{"formula": "CsMg4PAs2", "sg": "#123", "case": "+2% isotropic strain within the (100) plane", "xc": "r2SCAN+SOC", "atomic volume [Å³ per atom]": 27}
{"formula": "TaNbCu3Al3", "sg": "P4mm", "case": "+3% biaxial strain in the (001) plane, other dimensions held", "xc": "rev-vdW-DF2", "electronic DOS in a window of about ±0.2 eV centered on the Fermi energy [states/eV per atom]": 0.543}
{"formula": "ordered FeAl0.5Ga1.5O4", "sg": "#166", "xc": "DFT-PBEsol", "remark": "not the ground state", "atomic volume [Å³ per atom]": 10}
{"formula": "NaLaSe2", "sg": "R-3m", "xc": "WC", "mh* (harmonic average over directions) [m_0]": 1.149}
{"formula": "PbCdSe2", "sg": "#160", "xc": "r2SCAN+rVV10", "remark": "without LO-TO splitting", "highest Γ-point phonon frequency [1/cm]": 198}
{"formula": "strontium gallate (SrGa2O4)", "sg": "#5", "xc": "DFT-r2SCAN", "formation energy from the elements [eV per atom]": -2.4}
{"formula": "ordered HfS1.25Te0.75", "sg": "#6", "xc": "r2SCAN+D3(BJ)", "minimum distance from Te to its nearest neighbors [Å]": 2.872, "d_max from Te to its first coordination shell [Å]": 2.893}
{"formula": "CdPbO3", "sg": "#148", "case": "using the CdSnO3 cell parameters", "xc": "DFT-r2SCAN", "remark": "doubtful", "εs": 12}
{"formula": "potassium dichloroiodate (KICl2)", "sg": "#166", "xc": "DFT (LDA)", "B0 [GPa]": 18}
{"formula": "cubic tungsten trioxide", "case": "under +4.5% shear between [001] and [110]", "xc": "DFT-r2SCAN", "energy relative to the unstrained structure [meV per atom]": 6.477, "shear stress [GPa]": 3.376}
{"formula": "SrLaPd2", "sg": "#123", "xc": "GAM", "remark": "without LO-TO splitting", "highest Γ-point phonon frequency [1/cm]": 135}
{"formula": "NbMoN", "sg": "P4/nmm", "xc": "DFT-HSE06", "electronic DOS in a window of about ±0.2 eV centered on the Fermi energy [states/eV per atom]": 0.234, "Hill-averaged shear modulus GH [GPa]": 188.2, "modulus of elasticity (Hill average) [GPa]": 472.8, "second-order elastic constant C11 [GPa]": 609.5, "second-order elastic constant C12 [GPa]": 215.0, "second-order elastic constant C13 [GPa]": 171.4}
{"formula": "AlGa2NAs2", "sg": "#44", "case": "uniaxially strained by +2.25% along [100]", "xc": "GAM", "atomic volume [Å³ per atom]": 20}
{"formula": "Ca4Au4BiSb3", "sg": "#215", "xc": "DFT-HSE06", "calculated electronic band gap [eV]": 0.0}
{"formula": "CdZn5S4Te2", "sg": "#8", "xc": "PBEsol+D3", "remark": "doubtful: it includes the strain energy of another functional's geometry", "formation energy from the elements [eV per atom]": -0.5}
{"formula": "orthorhombic cesium lead bromide", "sg": "#62", "case": "uniaxial strain ∥ [100]: +2.4%, transverse dimensions constant", "xc": "DFT-PBEsol", "energy relative to the unstrained structure [meV per atom]": 1.138, "uniaxial stress (+ tensile, − compressive) [GPa]": 0.384}
{"formula": "Rb2SrSn2Se4", "sg": "#12", "xc": "vdW-DF3-opt1", "atomic volume [Å³ per atom]": 32}
{"formula": "Zr4AsC2S", "sg": "#187", "xc": "MACE-MPA-0 (machine-learned potential)", "lowest optical phonon frequency at Γ (imaginary shown as negative) [1/cm]": 85.41}
{"formula": "ordered Mo0.75W0.25O3", "sg": "#1", "xc": "DFT-r2SCAN", "remark": "without LO-TO splitting", "highest Γ-point phonon frequency [1/cm]": 1038}
{"formula": "SrMg5As4", "sg": "P-3m1", "xc": "DFT (LDA)", "formation energy from the elements [eV per atom]": -0.8}
{"formula": "TaNbAsP3", "sg": "Cm", "xc": "DFT-r2SCAN", "remark": "without LO-TO splitting", "highest Γ-point phonon frequency [1/cm]": 392}
{"formula": "LaW2Ge2C", "sg": "P4/mmm", "xc": "r2SCAN+SOC", "atomic volume [Å³ per atom]": 17}
{"formula": "chalcopyrite BeSiAs2", "xc": "DFT-r2SCAN", "B0 [GPa]": 84}
{"formula": "Ta5Pt", "sg": "C2/m", "case": "+1.5% biaxial strain in the (100) plane", "xc": "r2SCAN+D3(BJ)", "electronic DOS in a window of about ±0.2 eV centered on the Fermi energy [states/eV per atom]": 0.626, "energy relative to the unstrained structure [meV per atom]": 7.226, "mean in-plane stress σ∥ (positive = tensile) [GPa]": 4.418}
{"formula": "Ga6P2As3Sb", "sg": "#115", "case": "(001) biaxial strain, ε∥ = +3%, ε⊥ = 0", "xc": "DFT-HSE06", "remark": "without LO-TO splitting", "highest Γ-point phonon frequency [1/cm]": 340}
{"formula": "GaAl2As3", "sg": "#44", "case": "under an applied pressure of 1 GPa", "xc": "DFT-r2SCAN", "remark": "without LO-TO splitting", "highest Γ-point phonon frequency [1/cm]": 368}
{"formula": "BaAsH", "sg": "P21/m", "xc": "PBEsol0+SOC", "calculated direct gap Eg,dir [eV]": 1.657, "Hill-averaged shear modulus GH [GPa]": 19.22, "modulus of elasticity (Hill average) [GPa]": 48.46, "ν (Hill average)": 0.260, "polycrystalline longitudinal sound velocity [km s⁻¹]": 3.569, "isotropic aggregate VS [km s⁻¹]": 2.031}
{"formula": "FrScTe2", "sg": "#194", "xc": "MS0", "formation energy from the elements [eV per atom]": -1.3}
{"formula": "NbRuRhCu", "sg": "#47", "xc": "DFT-r2SCAN", "formation energy from the elements [eV per atom]": -0.3}
{"formula": "LaYSbC2", "sg": "I4mm", "xc": "vdW-DF2", "atomic volume [Å³ per atom]": 24}
{"formula": "Ti4Mn", "sg": "#87", "case": "using the Ti4Mo cell parameters", "xc": "r2SCAN+rVV10", "electronic DOS in a window of about ±0.2 eV centered on the Fermi energy [states/eV per atom]": 1.363}
{"formula": "MgRh3B", "sg": "#194", "xc": "DFT-PBEsol", "B0 [GPa]": 187}